excess In atom in non-crystalline Ta₂O₅, charge state +2, EF at midgap, averaged over the lowest-energy site of each cell by DD-PBE0 on r2SCAN geometries (remark: not checked against measurements; a learned potential made the glass) => solution energy (against a free In atom) -2.91 eV
gas-phase reaction GaF2(OH) → GaF2 + OH by a collision-limit estimate on ωB97M(2)//PBE0-D3(BJ) (remark: not checked against measurements) => log10 of an upper bound on the high-pressure rate constant in s⁻¹ (200 °C) -28.2, log10 of an upper bound on the high-pressure rate constant in s⁻¹ (300 °C) -20.2, log10 of an upper bound on the high-pressure rate constant in s⁻¹ (400 °C) -14.6
*COH → *CO + *H on NiSi₂(111) (Si-terminated) by r2SCAN+rVV10//rev-vdW-DF2 (remark: the same calculation in rev-vdW-DF2 missed its lab check) => activation barrier from the adsorbed reactant 0.57 eV
the gas-phase reaction Hf(CH3)2Cp2 + Si(NH2)4 → Hf(NHSi(NH2)3)(CH3)2Cp + CpH, second reactant: a molecular model of an amino group; surface modeled: silicon nitride by ωB97X-D3(BJ) => Hf-C distance (reacting bond in the first reactant) 2.50 Å, Hf-C Mayer bond order (reacting bond in the first reactant) 1.67, Hirshfeld charge on the Hf in the first reactant 0.53 e, H-N distance (reacting bond in the second reactant) 1.01 Å, H-N Mayer bond order (reacting bond in the second reactant) 0.95
gaseous HfI4, name: hafnium tetraiodide by CCSD(T)//ωB97X-D3(BJ) (remark: not checked against measurements) => vertical ionization energy 9.46 eV, adiabatic ionization energy 9.36 eV, adiabatic electron affinity 1.55 eV
amorphous In-Ga-Zn oxide (In:Ga:Zn = 1:1:2), Zn atom (neighbours O at 1.84, 1.91 and 2.01 Å; nearest metal Zn at 2.90 Å; 1.96 Å from the defect) at an O vacancy (charge +1; the missing O was bonded to 2 In and 2 Zn; nearest metals Zn at 2.0 Å, In at 2.1 Å, In at 2.3 Å, Zn at 2.4 Å and In at 3.2 Å) by LAK on r2SCAN geometries (remark: not checked against measurements; a learned potential made the glass; the isotropic part lacks core polarization; this form is never the stable one in HSE06) => isotropic ⁶⁷Zn hyperfine coupling 15.9 MHz, principal ⁶⁷Zn hyperfine value (smallest in size) 7.7 MHz, principal ⁶⁷Zn hyperfine value (middle in size) 13.0 MHz, principal ⁶⁷Zn hyperfine value (largest in size) 26.8 MHz
N₂ adsorbed on the Rh(211) surface by rev-vdW-DF2 (remark: this method missed its lab check) => adsorption energy (negative if bound) -0.83 eV, formation energy (against NH3(g) and H2(g)) 0.86 eV
gas-phase dissociative ionization e⁻ + GeMe2Cl2 → GeMe2Cl⁺ + Cl + 2 e⁻ by PBE0-D3(BJ)//ωB97X-D3(BJ) (remark: not checked against measurements) => thermochemical threshold energy at 0 K 11.15 eV
La-substituted polar orthorhombic Hf₀.₅Zr₀.₅O₂ with La on 6.25% of cation sites and 1.56% of the O sites vacant to compensate it, (001) thin film, in-plane biaxial strain +1%, one Hf₁₅Zr₁₅La₂O₆₃ quasirandom supercell, homogeneous ferroelectric switching along the polar/spacer layer-exchange path by DFT (PBEsol) (remark: not checked against measurements) => switching barrier 29.8 meV per formula unit, energy of the reversed state relative to the start, with the dopants left in place 18.4 meV per formula unit, spontaneous polarization (half the charge switched along c) 39.5 μC/cm²
gaseous InMe(OSiH3)⁺, singlet, cation of: methyl(siloxo)indium by ωB97X-D3(BJ) => Hirshfeld charge on the In atom 1.05 e, Hirshfeld charge on the methyl ligand 0.10 e, Hirshfeld charge on the siloxo ligand -0.14 e
HfZrO4 (Pc), C on O's site next to C on O's site, polar orthorhombic phase, Hf and Zr in alternate (001) planes, charge +2, at a 3-fold site of O, C1 symmetry by RPBE at r2SCAN's lattice => bond length C-C (at the defect) 1.262 Å
TaN(10-11) surface reaction Ta(NH₂)F* → Ta(NH₂)* + F* (ε phase, N-terminated slab) by harmonic transition-state theory on r2SCAN+rVV10//rev-vdW-DF2 (remark: the same calculation in rev-vdW-DF2 missed its lab check on barriers) => log10 of the forward rate constant in s⁻¹ (200 °C) -0.4, log10 of the forward rate constant in s⁻¹ (300 °C) 1.8, log10 of the forward rate constant in s⁻¹ (400 °C) 3.4, log10 of the backward rate constant in s⁻¹ (300 °C, per site at unit coverages) 5.6
nitrided GeO₂ layer on (001)-oriented Ge, Ge atom (bonded to 3 O at 1.74 to 1.76 Å and 1 N at 1.84 Å; 1.6 Å into the amorphous GeO2 from the interface) in a stack by HSE06 hybrid DFT (remark: one small model of the interface) => intrinsic-atomic-orbital (IAO) charge of Ge (ground state) 1.55 e
elementary step CHNH* → HCN* + H* on the Si-terminated (011) surface of MnP-type RhSi (axes b < a < c) by optB88-vdW//rev-vdW-DF2 (remark: not checked against measurements) => reaction energy (each species adsorbed separately) 0.53 eV
W (110), bare, tetrakis(dimethylamido)molybdenum adsorbed on a full inhibitor layer of butanethiol (bound by BuSH → C4H9* + S* + ½ H2; 2.7 per nm²), supercell area of 1.48 nm² by rev-vdW-DF2//r2SCAN+rVV10 (remark: not checked against measurements) => molecular adsorption energy (negative if bound) -0.88 eV
cleavage of the Y–O bond by H₃PO₄ in water for the Y(OH)F(H₂O)-OY(OH)₂(H₂O) cluster model of Y₂O₃, 3 additional explicit water molecules, 1 M etchant, pathway in which the metal first binds the incoming group by ωB97M-V/C-PCM//B3LYP-D4 (remark: this method missed its lab check; the change with temperature is unreliable; the vibrations don't confirm a saddle; the metal has fewer neighbors than in many solids, so may react far more easily than its film; the metal may hold too few waters; ωB97M-V's barriers on metals are below measured ones; forms with a further bridge, which can be much lower, were left out) => log10 of the Eyring rate per bond in s⁻¹ (80 °C, 1 mol/L of etchant) 9.7, log10 of the Eyring rate per bond in s⁻¹ (160 °C, 1 mol/L of etchant) 10.4
aqueous GeH(GeH₃)₂–H + H2O reaction (Ge–H cleavage, germanium cluster model), direct reaction in pure water with 3 more waters included explicitly, no intermediate adduct by ωB97M-V/SMD//B3LYP-D4 (remark: this method missed its lab check; the change with temperature is unreliable; ωB97M-V's barriers for Ge and SiGe are far above those from measured etch rates) => Gibbs energy barrier at 80 °C (largest rise from the reactants or any minimum reached first) 198.7 kJ/mol, log10 of the Eyring rate per bond in s⁻¹ (80 °C, in pure water) -16.5, Gibbs energy barrier at 160 °C (largest rise from the reactants or any minimum reached first) 212.7 kJ/mol, log10 of the Eyring rate per bond in s⁻¹ (160 °C, in pure water) -12.7
CuInP₂S₆ (monolayer, structure type CuInP₂S₆), biaxial strain ε = -2%, optimized from a polar starting geometry, P↑ by r2SCAN meta-GGA (remark: not checked against measurements) => lattice constant 5.992 Å, thickness between its outer atomic planes 3.39 Å, out-of-plane 2D polarization (positive upward) 4.390 pC/m, electrostatic potential step (vacuum above minus below) 0.496 V, mean in-plane 2D stress (positive if tensile) -2.17 N/m
amorphous-phase InGaZnO₄, O atom (neighbours Ga at 1.86 Å (which has 4 O), In at 2.22 Å (4 O), In at 2.25 Å (6 O); 2.78 Å from the defect) at an O vacancy (charge +1; the missing O was bonded to 2 In and 2 Zn; nearest metals In at 2.1 Å, Zn at 2.4 Å, In at 2.4 Å, Zn at 2.8 Å and Zn at 3.8 Å) by LAK on r2SCAN geometries (remark: not checked against measurements; a learned potential made the glass; it may ionize in a larger cell; this form is never the stable one in HSE06) => isotropic ¹⁷O hyperfine coupling -126 MHz, principal ¹⁷O hyperfine value (smallest in size) -118 MHz, principal ¹⁷O hyperfine value (middle in size) -119 MHz, principal ¹⁷O hyperfine value (largest in size) -141 MHz
hydroxylated m-ZrO₂(-111), bridging OH coverage 4.5 nm⁻², reaction Mo(PhEt)2 → Mo(PhEt)* + PhEt (Mo(PhEt)2 = bis(ethylbenzene)molybdenum), cell footprint 1.33 nm², gas pressure set to 10 Pa by transition-state theory on rev-vdW-DF2//r2SCAN+rVV10 (remark: this method missed its lab check on sticking probabilities; a higher saddle may lie on the way; a lower path may exist; an upper limit) => log10 of the net rate per site in s⁻¹, ignoring competing reactions (150 °C) -12.9, log10 of the net rate per site in s⁻¹, ignoring competing reactions (250 °C) -10.6, log10 of the net rate per site in s⁻¹, ignoring competing reactions (350 °C) -9.1, log10 of the net rate per site in s⁻¹, ignoring competing reactions (450 °C) -7.9
Si(OH) + F channel of gas-phase SiF(OH) dissociation by ωB97M-V//ωB97X-D3(BJ) (remark: not checked against measurements) => bond dissociation energy at 0 K 6.59 eV
hexagonal ruthenium (Ru) (P6₃/mmc, hexagonal), freestanding 0.7 nm thick membrane with (10-10) surface orientation, made, ordered hydrogen adlayer of 8.7 atoms per nm² on top of a slab of 6 atomic layers, each face cut at a plane of ruthenium 0.78 Å above the next plane by RPBE on rescaled r2SCAN geometries (remark: functionals differ widely on its moments) => density of states at the Fermi level (per atom of the conductor) 1.26 states/(eV atom)
bare α-Al2O3(0001), surface Al atom (bonded to 5 O; 0.7 Å below the adsorbate-free surface's top heavy atom) beside reacted AlEt3 (split into C2H5Al (on O) and 2 × C2H5 (on Al)), coverage 0.73 per nm² by PBEsol ΔSCF on r2SCAN+rVV10 geometries (remark: its lab check passed, but had no case like this; other products may be lower) => core-level Al 2p3/2 binding-energy shift (relative to the substrate's own line) 0.01 eV
LiNbO3 (R3c), LiNbO3-type structure, in uniaxial strain normal to (11-20), lateral lattice held by r2SCAN meta-GGA => distance between the Li-O neighbours that the load stretches most (at 9% tensile strain) 2.636 Å, distance between the Li-O neighbours that the load stretches most (at 12% tensile strain) 2.977 Å
hexagonal aluminum nitride (AlN) (P6₃mc, hexagonal), B4 structure, biaxial tension with εxx = εyy and σzz = 0, z ⊥ (0001) by r2SCAN meta-GGA => distance between the Al-N neighbours that the load stretches most (at 0% biaxial strain) 1.887 Å, distance between the Al-N neighbours that the load stretches most (at 0.8% biaxial strain) 1.896 Å, distance between the Al-N neighbours that the load stretches most (at 2% biaxial strain) 1.911 Å, distance between the Al-N neighbours that the load stretches most (at 4% biaxial strain) 1.936 Å, distance between the Al-N neighbours that the load stretches most (at 5% biaxial strain) 1.947 Å, distance between the Al-N neighbours that the load stretches most (at 6% biaxial strain) 1.959 Å
N on O's site in a stack of amorphous HfO2 between W(110) electrodes with 6.2 more O per nm², 1.3 Å from the electrode's outer plane at interface 1, at a site bonded to 1 Hf + 2 W, 8.8×10¹³ per cm² by LAK (remark: one site in one model; only its sign was checked against measurements) => shift of the electron barrier (positive if the effective work function rises) 0.01 eV
dissociation of an isolated AlHI₂ molecule into AlI₂ and H⁻ upon capture of a free electron by PBE0-D3(BJ)//ωB97X-D3(BJ) (remark: not checked against measurements) => thermochemical threshold energy at 0 K 2.59 eV
O⁺ fragment ion production via e⁻ + MoOF₂ → MoF₂ + O⁺ + 2e⁻ in the gas phase by B2GP-PLYP-D3(BJ)//ωB97X-D3(BJ) (remark: not checked against measurements) => thermochemical threshold energy at 0 K 20.59 eV
magnesium oxide (MgO), O-site P, charge +2, spin 1/2, about C2 symmetry, nucleus: P with 1 O at 1.74 Å and 4 Mg at 2.24 to 2.41 Å, part of the defect and with the most spin by r2SCAN on HSE06 geometries (remark: this charge is never the stable one; the isotropic part lacks core polarization) => isotropic ³¹P hyperfine coupling a 177 MHz, axial ³¹P hyperfine coupling b (A∥ = a + 2b) 256 MHz
indium phosphide (InP), In-site Nb by HSE06 hybrid DFT => lowest stable charge 0.00 e
neutral loss of SiH₃ on electron ionization of gaseous Zr(SiH₃)Cl₃ (products: ZrCl₃⁺ + SiH₃ + 2 e⁻) by r2SCAN-D4//ωB97X-D3(BJ) (remark: not checked against measurements) => thermochemical threshold energy at 0 K 10.00 eV
tetragonal molybdenum disilicide (MoSi₂) (I4/mmm, tetragonal), neutral vacant Si site, rich limits from the elemental reference phases or the onset of spontaneous vacancy formation, neglecting secondary compound phases by RPBE on r2SCAN geometries (remark: not checked against measurements; may not be converged with the cell's size) => formation energy (Mo-rich) 1.46 eV, formation energy (Si-rich) 2.15 eV